Q: What does HSE give for orthorhombic Fe$_{2}$GeO$_{5}$ [Pnnm, no. 58]?
A: The formation energy is -1.74 eV per atom.

Task: estimate the r²SCAN result for monoclinic Cr$_{4}$Li$_{27}$N$_{16}$ [Cm, no. 8].
Answer: formation energy -0.71 eV per atom

Task: estimate the r²SCAN result for tetragonal Fe$_{2}$CuTlSe$_{2}$S$_{2}$ [I$\bar{4}$m2, no. 119].
Answer: formation energy -0.48 eV per atom

Q: What does r²SCAN give for triclinic Zr$_{7}$CN$_{8}$ [P$\bar{1}$, no. 2]?
A: The formation energy is -1.62 eV per atom.

Task: estimate the r²SCAN result for monoclinic ordered Sc$_{0.5}$In$_{0.5}$N [P2/m, no. 10].
Answer: formation energy -0.96 eV per atom

In the lab, CdTe (F-43m) shows a formation enthalpy of -92.5 kJ/mol (single crystal, 298 K).
Task: estimate the r2SCAN+rVV10 result for orthorhombic CdTe (cadmium(II) telluride) [Pbca, no. 61].
Answer: formation energy -0.47 eV per atom

Task: estimate the r²SCAN result for monoclinic Sr$_{3}$O$_{6}$S [P2$_{1}$/c, no. 14].
Answer: formation energy -2.60 eV per atom

Task: estimate the r2SCAN+rVV10 result for Cu1 Fr1 Se1 Te3 [P2₁2₁2₁].
Answer: formation energy -0.43 eV per atom

Task: estimate the r2SCAN+rVV10 result for monoclinic VSc$_{2}$Te$_{5}$ [C2/m, no. 12].
Answer: formation energy -1.00 eV per atom

Task: estimate the r²SCAN result for cubic Mn$_{3}$Ge$_{7}$ [Im$\bar{3}$m, no. 229].
Answer: formation energy 0.18 eV per atom

Q: What does r²SCAN give for SrNi4Si [Cmcm]?
A: The formation energy is -0.23 eV per atom.

Task: estimate the r²SCAN result for orthorhombic LiPN$_{2}$ [Pna2$_{1}$, no. 33].
Answer: formation energy -0.96 eV per atom

Task: estimate the r²SCAN result for tetragonal ordered MgSn$_{0.5}$Ge$_{0.5}$P$_{2}$ [I$\bar{4}$, no. 82].
Answer: formation energy -0.40 eV per atom

Task: estimate the r2SCAN+rVV10 result for rhombohedral Tl$_{2}$Sb$_{2}$Te [R$\bar{3}$m, no. 166].
Answer: formation energy -0.16 eV per atom

Task: estimate the r²SCAN result for monoclinic Ga$_{2}$SiO$_{5}$ [P2$_{1}$/m, no. 11].
Answer: formation energy -2.41 eV per atom

Task: estimate the r²SCAN result for trigonal Y$_{2}$Si [P$\bar{3}$1m, no. 162].
Answer: formation energy -0.63 eV per atom